crystal	space group	case	method	remark	result	observed
Li2BaCaP2	P-3m1	-	DFT-LDA	doubtful: it includes the strain energy of another functional's geometry	enthalpy of formation -1.03 eV atom⁻¹	-
D022 VPd3	I4/mmm	Au substituting for Pd (site 1 of 2), 1 in 24	HSE12s	-	near-Fermi-level density of states (DOS, window half-width ≈ 0.4 eV) 0.397 states/eV per atom; spin polarisation in the vicinity of the Fermi level 1.52 %; maximum spin magnetic moment on a single atom 2.336 μ_B	-
La3Te2S	P-3m1	-	r²SCAN+SOC	-	near-Fermi-level density of states (DOS, window half-width ≈ 0.2 eV) 0.661 states/eV per atom	-
CsK3H4S2Se2	P1	-	r2SCAN meta-GGA	-	average volume per atom 26.8 Å³/atom	-
Hf2ZrS2Se4	P3m1	-	r²SCAN+rVV10	-	a-axis lattice constant 3.723 Å; c-axis lattice parameter 18.29 Å	-
In2GaAlN4	Amm2	neutral In monovacancy (V_In), 32-atom host supercell, chemical potentials taken from the elemental phases	r2SCAN meta-GGA	-	E_f 5.86 eV	-
IrCo	Pnma	-	HISS	-	near-Fermi-level density of states (DOS, window half-width ≈ 0.2 eV) 0.375 states/eV per atom; spin polarisation in the vicinity of the Fermi level -28.47 %; maximum spin magnetic moment on a single atom 2.239 μ_B	-
YZr2Ga	Cmcm	(001) surface, 8.3 Å film	rMS-RPBEl	doubtful: it includes the strain energy of another functional's geometry	surface energy γ 1.36 J/m^2	-
CrFe4Rh	F-43m	-	MACE-MPA-0 (machine-learned potential)	-	average volume per atom 12.1 Å³/atom	-
MnPd2Ga	P4/mmm	-	BEEF-vdW	-	near-Fermi-level density of states (DOS, window half-width ≈ 0.4 eV) 0.543 states/eV per atom; spin polarisation in the vicinity of the Fermi level -58.62 %; maximum spin magnetic moment on a single atom 3.826 μ_B	-
hexagonal yttrium disilicide	-	Re substituting for Y (Re_Y), doped with 12.5% rhenium	DFT-LDA	-	near-Fermi-level density of states (DOS, window half-width ≈ 0.4 eV) 0.416 states/eV per atom	-
HfRhCuZn	F-43m	-	r²SCAN+SOC	-	near-Fermi-level density of states (DOS, window half-width ≈ 0.2 eV) 0.605 states/eV per atom; mean Fermi speed 4.844 10⁵ m/s	-
Pt9Li2Ag	P-3m1	-	MACE-MPA-0 (machine-learned potential)	-	average volume per atom 15.0 Å³/atom	-
Y2SnC	P6_3/mmc	(11-20) facet, 7.2-Å-thick slab	r2SCAN meta-GGA	doubtful	near-Fermi-level density of states (DOS, window half-width ≈ 0.2 eV) 0.456 states/eV per atom	-
BaCoTaO5	C2/c	-	r2SCAN meta-GGA	-	maximum spin magnetic moment on a single atom 2.883 μ_B	-
rhombohedral indium oxide	-	(0001) facet, 4.9-Å-thick slab	HLE17	-	ionization potential 6.90 eV	In2O3 (Ia-3): ionisation energy = 8.15 eV
K2MnH6	Fm-3m	-	r2SCAN meta-GGA	-	average volume per atom 14.7 Å³/atom	-
Nb2WTiO8	Cmmm	(100) facet, 6.8-Å-thick slab	HSE06 hybrid DFT	-	work function 3.97 eV	-
WTiSiC3	P3m1	(11-20) facet, 4.7-Å-thick slab	HSE06 hybrid DFT	-	calculated smallest direct gap 0.280 eV	-
Ta3Ge2	P4/mbm	(100) surface, 3.4 Å film	r2SCAN meta-GGA	-	average nearest-neighbour interatomic distance 2.698 Å; vertical distance between the film's topmost and bottommost nuclei 2.336 Å; separation of the closest pair of atoms 2.665 Å	-
Ti3Nb2Ru5	P2/m	(110) surface, 5.6 Å film	HSE06 hybrid DFT	-	calculated band gap 0.00 eV	-
TiS	P-6m2	Cu substituting for Ti, 1 in 18	r2SCAN meta-GGA	-	near-Fermi-level density of states (DOS, window half-width ≈ 0.4 eV) 0.393 states/eV per atom	-
GeSe2 (germanium diselenide)	Fdd2	C substituting for Ge (C_Ge) (site 1 of 2), 1 in every 12 substituted	HSE06 hybrid DFT	doubtful: it includes the strain energy of another functional's geometry	substitution energy E_sub 3.38 eV	-
Ti3MoC3N	R3m	(11-20) facet, 4.5-Å-thick slab	HSE06 hybrid DFT	-	work function 3.97 eV	-
ZnTaNbN4	Imma	-	MACE-MPA-0 (machine-learned potential)	-	bulk modulus B0 185 GPa	-
YNi2Al3	P6/mmm	Si substituting for Al (site 1 of 2), 1 in 18	HISS	-	near-Fermi-level density of states (DOS, window half-width ≈ 0.4 eV) 0.337 states/eV per atom	-
MgV2O4	R3m	Au substituting for Mg (Au_Mg) (4-fold site), 1 in every 4 substituted	GGA-PBEsol	-	near-Fermi-level density of states (DOS, window half-width ≈ 0.4 eV) 0.592 states/eV per atom; spin polarisation in the vicinity of the Fermi level 71.00 %; net spin magnetization integrated over the cell 14.99 μ_B; maximum spin magnetic moment on a single atom 1.637 μ_B	-
CaAg2GeS4	I222	(100) facet, 6.8-Å-thick slab	BEEF-vdW	-	conduction band minimum below the vacuum level 4.55 eV	-
ScAlN2	R3m	C substituting for N (C_N) (next to 4 Sc), 1 in every 16 substituted	r2SCAN meta-GGA	-	net spin magnetization integrated over the cell 1 μ_B; maximum spin magnetic moment on a single atom 0.543 μ_B	-
Zr8Au	I4/mmm	(100) facet, 19.1-Å-thick slab	EAM (force field)	-	surface energy γ 1.49 J/m^2	-
Ag2AsS3	Imm2	-	GGA-PBEsol	-	enthalpy of formation -0.09 eV atom⁻¹	-
Ti3Se4STe	Cm	-	rev-vdW-DF2	-	enthalpy of formation -1.13 eV atom⁻¹	-